DFT results

Crystal  Space group  System  Method  Remark  Result
gas-phase reaction B(NiPr2)3 → B(NHiPr)(NiPr2)2 + propene  -  -  transition-state theory on PBE0-D3(BJ)  not checked against measurements  log10 of the high-pressure-limit unimolecular rate constant k∞ in s⁻¹ at 200 °C -17.7; log10 of the high-pressure-limit unimolecular rate constant k∞ in s⁻¹ at 300 °C -12.1; log10 of the high-pressure-limit unimolecular rate constant k∞ in s⁻¹ at 400 °C -8.2
SiMe3(NMe2) adsorbed on β-Si3N4(0001) with 6.0 OH and 6.0 NH per nm²  -  coverage 0.67 × 10¹⁴ cm⁻², molecular state  CCSD(T)-corrected RPA+rSE//r2SCAN+rVV10  not checked against measurements; the surface is metastable, as it has a lower form  adsorption energy E_ads (negative = exothermic) -0.79 eV
bare TiN(100)  -  surface Ti atom (bonded to 5 N, and to F of the adsorbate; 0.1 Å below the adsorbate-free surface's top heavy atom; one of 4 alike) beside intact adsorbed SiF4, coverage 0.86 per nm²  r2SCAN ΔSCF on r2SCAN+rVV10 geometries  its lab check passed, but had no case like this; its calibration, in a metal, may not carry over  Ti 2p3/2 binding energy (referenced to the Fermi level, calibrated to one measured line) 454.80 eV
W5 cluster adsorbed on clean alpha-MoO₃(010)  -  most stable structure located, not reacted with the substrate  r2SCAN+rVV10  this method missed its lab check; may include a change of the surface itself; an atom lies within the surface; a much lower form may have been missed; rests on an intact structure that is metastable against reacting with the surface  formation energy per atom relative to the bulk metal 1.58 eV; per-atom atomization energy of the supported cluster, to free atoms and the bare surface 6.78 eV; fragmentation energy into adsorbed clusters of 3 and 2 atoms -0.22 eV
the gas-phase dissociative ionization e⁻ + TiCl3(O2CH) → TiCl3⁺ + O2CH + 2 e⁻  -  -  ωB97M-V//ωB97X-D3(BJ)  not checked against measurements  thermochemical threshold Eth(0 K) 13.00 eV
zinc-blende GeSi  F-43m  Cd on Si's site, in the growth that favours it most, with chemical potentials relative to the elements of 0 eV for Cd and 0 eV for Si  r2SCAN with HSE06 band edges  not checked against measurements  defect formation energy at the valence band maximum (q = -1) 2.40 eV; defect formation energy at the valence band maximum (q = -2) 3.21 eV; defect formation energy E^f for a mid-gap Fermi level 1.86 eV
amorphous In-Ga-Zn oxide (In:Ga:Zn = 1:1:2)  -  Zn atom (neighbours O at 1.93, 1.94, 1.94 and 2.33 Å; nearest metal Ga at 2.82 Å; 2.37 Å from the defect) at an O vacancy (charge +2; the missing O was bonded to 2 Ga and 1 Zn; nearest metals Ga at 2.1 Å, Zn at 2.4 Å, Zn at 3.1 Å, Ga at 3.2 Å and Zn at 3.5 Å)  HSE06 on r2SCAN geometries  such values missed their lab check; a learned potential made the glass  ⁶⁷Zn quadrupole coupling constant (C_Q) 39.0 MHz; quadrupole asymmetry parameter η 0.23
clean Mo(110)  -  HfCl4 adsorbed on a full inhibitor layer of bis(dimethylamino)dimethylsilane (bound by SiMe2(NMe2)2 → SiC6H17N2* + ½ H2; 2.0 per nm²), less one molecule per cell,, cell footprint 1.54 nm², gas pressure set to 10 Pa  transition-state theory on rev-vdW-DF2//r2SCAN+rVV10  not checked against measurements; with estimated vibrations  log10 θeq of the intact molecule at 250 °C, neglecting reactions 0.0
gaseous RuO2(NH2O)(OH)  -  -  ωB97M-V//ωB97X-D3(BJ)  -  ground-state spin multiplicity (2S+1) 1
(110)-oriented γ-TiAl with Al(N(CH₃)₂)2I adsorbed on its Al-terminated surface  -  -  detailed balance with unit sticking on optB88-vdW//rev-vdW-DF2  the same calculation in rev-vdW-DF2 missed its lab check on binding energies  common logarithm of the desorption rate coefficient k_des in s⁻¹ at 200 °C -10.4; common logarithm of the desorption rate coefficient k_des in s⁻¹ at 300 °C -5.1; common logarithm of the desorption rate coefficient k_des in s⁻¹ at 400 °C -1.4
F_O in low-density a-InGaZnO₄ (4.75 g/cm³)  -  charge: +1, species: fluoride, F neighbors: Ga 1.90 Å, In 2.15 Å  r²SCAN  a learned potential made the glass  highest harmonic vibrational frequency of the defect atoms (host fixed) 446 1/cm; net atomic charge of that F from Bader analysis -0.78 e
dissociative attachment process e + BH₃(NH₃) → H⁻ + BH₂(NH₃) in the gas phase  -  -  PBE0-D3(BJ)//ωB97X-D3(BJ)  not checked against measurements  thermochemical threshold Eth(0 K) 3.57 eV
gaseous ScHCl  -  name: chlorohydridoscandium  ωB97M-V//ωB97X-D3(BJ)  not checked against measurements; spin-contaminated  adiabatic electron affinity 1.00 eV
isolated neutral F–Se atom pair  -  lowest state found, referenced to the free atoms  scalar-relativistic MP2  not checked against measurements  interaction potential at an internuclear distance of 0.15 Å 10195.5 eV; interaction potential at an internuclear distance of 0.2 Å 5876.9 eV; interaction potential at an internuclear distance of 0.25 Å 3777.6 eV; interaction potential at an internuclear distance of 0.3 Å 2490.8 eV; interaction potential at an internuclear distance of 0.35 Å 1688.7 eV; interaction potential at an internuclear distance of 0.4 Å 1180.2 eV
hydroxylated monoclinic ZrO2(-111), with 4.5 bridging OH per nm²  -  reaction C4H9S* + H2 → BuSH + H* at a full inhibitor layer of butanethiol (bound by BuSH + OH* → C4H9S* + H2O; 3.0 per nm²), 1.33 nm² cell, gas at 10 Pa  transition-state theory on rev-vdW-DF2//r2SCAN+rVV10  r2SCAN+rVV10 missed its lab check on layers' densities and losses; the reference surface relaxed to a lower form; the surface rearranged as it relaxed  −kB d ln k_des/d(1/T) of the gaseous product at 250 °C 0.98 eV; log10 k_des (k_des in s⁻¹) for the gaseous product at 250 °C 8.2
TaN  P-62m  interstitial F, under 1 bar of F2, if no compound forms  PBEsol on rescaled r2SCAN geometries  not checked against measurements; beyond the dilute limit, so only a formal value  log10 of the equilibrium concentration of dissolved F in atoms per host atom at 100 °C 4.9; log10 of the equilibrium concentration of dissolved F in atoms per host atom at 400 °C 0.5; log10 of the equilibrium concentration of dissolved F in atoms per host atom at 800 °C -1.6